{"formula": "BiSb15Br48", "sg": "Cm", "case": "(10-1) surface", "xc": "r2SCAN+rVV10", "surface energy σ [J/m2]": 0.2}
{"formula": "HfNi3P2", "sg": "C2/m, monoclinic", "xc": "r2SCAN meta-GGA", "formation energy from the elements [eV/atom]": -0.9}
{"formula": "Zr2Fe3Al", "sg": "P63/mmc, hexagonal", "xc": "r2SCAN, for its lowest face", "surface energy γ [J/m2]": 2.24, "Φ [eV]": 4.22}
{"formula": "SmTiGe", "sg": "P4/nmm", "xc": "r2SCAN meta-GGA", "ω_max(Γ) without LO-TO splitting [cm^-1]": 252}
{"formula": "Mg5Pd2", "sg": "P63/mmc", "case": "interstitial H", "xc": "r2SCAN meta-GGA", "remark": "in a cell of 28 atoms", "H binding energy (one added atom) [eV]": 0.09, "volume occupied by a single inserted H atom [Å3]": 2.6}
{"formula": "TaW", "sg": "Cmmm, orthorhombic", "xc": "r2SCAN+rVV10", "elastic shear modulus [GPa]": 80, "E [GPa]": 218}
{"formula": "VAgAl", "sg": "P4/nmm, tetragonal", "xc": "r2SCAN meta-GGA", "formation energy from the elements [eV/atom]": -0.2}
{"formula": "Zn16H", "sg": "P3m1", "case": "no spin", "xc": "r2SCAN meta-GGA", "formation energy from the elements [eV/atom]": 0.1}
{"formula": "(321)-oriented Ir3Sn7 surface", "sg": "Im-3m, cubic", "xc": "r2SCAN meta-GGA", "surface energy σ [J/m2]": 0.9}
{"formula": "PbSn3Te4", "sg": "Pm-3m", "xc": "HSE06 hybrid DFT", "remark": "without spin-orbit coupling", "theoretical bandgap [eV]": 0.2}
{"formula": "(10-13)-oriented Sc3Sb2S surface", "sg": "P-3m1, trigonal", "xc": "r2SCAN meta-GGA", "workfunction [eV]": 3.6}
{"formula": "VCrIr2", "sg": "P4/mmm, tetragonal", "xc": "r2SCAN meta-GGA", "net magnetic moment μ [μB per atom]": 0.0}
{"formula": "Ti3InN", "sg": "Pm-3m", "xc": "r2SCAN meta-GGA", "B0 [GPa]": 154}
{"formula": "LuAg40Sb7S32", "sg": "Cm, monoclinic", "xc": "r2SCANh", "theoretical Eg (with SOC) [eV]": 1.47, "ρ [g/cm³]": 6.19, "E_compound − E_competing phases [meV per atom]": 26}
{"formula": "RbDyCdSe3", "sg": "Cmcm, orthorhombic", "xc": "r2SCAN+rVV10", "remark": "4f moments left out", "net magnetic moment μ [μB per atom]": 0.0}
{"formula": "(211)-oriented murdochite-type Mg6MnO8 surface", "xc": "r2SCAN meta-GGA", "surface energy σ [J/m2]": 2.3}
{"formula": "AgAu5", "sg": "Cm", "xc": "r2SCAN meta-GGA", "ρ [g/cm³]": 17.25, "E_compound − E_competing phases [meV per atom]": 15, "E_coh per atom [eV/atom]": 3.36, "DOS at the Fermi level [per eV per atom]": 0.28}
{"formula": "Bi2O2S", "sg": "Pnnm, orthorhombic", "xc": "r2SCAN meta-GGA", "ρ [g/cm³]": 8.87, "E_compound − E_competing phases [meV per atom]": -29, "E_coh per atom [eV/atom]": 3.68}
{"formula": "Sr8Sb4OF2", "sg": "I4/mmm, tetragonal", "xc": "r2SCAN+rVV10", "B0 [GPa]": 47}
{"formula": "BiSb2", "sg": "P-3m1, trigonal", "xc": "r2SCAN+rVV10", "B0 [GPa]": 38}
{"formula": "Hf15Ti16CoAl16", "sg": "P-3m1, trigonal", "xc": "r2SCAN meta-GGA", "ρ [g/cm³]": 7.60, "E_coh per atom [eV/atom]": 5.18, "DOS at the Fermi level [per eV per atom]": 0.84}
{"formula": "MgAl2Se4", "sg": "R-3m", "xc": "rev-vdW-DF2", "formation energy from the elements [eV/atom]": -1.0}
{"formula": "Sc7Ge2Te2", "sg": "Imm2", "xc": "r2SCAN meta-GGA", "B0 [GPa]": 76}
{"formula": "Mg3ZrZn4", "sg": "P4/mmm", "xc": "r2SCAN meta-GGA", "B0 [GPa]": 72}
{"formula": "CsSm5Te8", "sg": "C2/m, monoclinic", "xc": "r2SCAN+rVV10", "remark": "4f moments left out", "net magnetic moment μ [μB per atom]": 0.0}
{"formula": "Mn3Fe2Ge3", "sg": "P63/mcm, hexagonal", "xc": "r2SCAN meta-GGA", "B0 [GPa]": 113}
{"formula": "Zr4BN3", "sg": "Pm-3m", "case": "dilute Cu solute", "xc": "r2SCAN meta-GGA", "solution energy of Cu relative to its pure element [eV]": 1.49, "solution enthalpy ΔH_sol of Cu at the solid solubility limit [eV]": 1.67, "Cu impurity relaxation volume Ω_rel [Å3]": 6.9, "solution enthalpy difference (at saturation minus from the element) [eV]": 0.18}
{"formula": "Bi5Ir2O12", "sg": "C2/m, monoclinic", "xc": "r2SCAN meta-GGA", "B0 [GPa]": 121}
{"formula": "VOBr", "sg": "Pmmn, orthorhombic", "xc": "r2SCAN+rVV10", "sliding energy barrier [meV/Å^2]": 4.24, "energy barrier for interlayer sliding at the more resistant gap if two exist [meV/Å^2]": 4.24}
{"formula": "scheelite-type ScVO4", "case": "Cl_i", "xc": "the study of a defect in HSE06 (with r2SCAN's lattice and size correction)", "EC − ED (HSE06) [eV]": 1.76, "EA − E_VBM of the defect (HSE06) [eV]": 2.91, "HSE06 trap depth of the deepest defect level, relative to the nearest band edge [eV]": 1.76}
{"formula": "(201)-oriented Li3SrP2 surface", "sg": "C2/m, monoclinic", "xc": "r2SCAN meta-GGA", "surface energy σ [J/m2]": 0.7}
{"formula": "(11-1)-oriented Ba17SrCr12S36 surface", "sg": "C2, monoclinic", "xc": "r2SCAN meta-GGA", "remark": "may be polar", "surface energy σ [J/m2]": 0.7}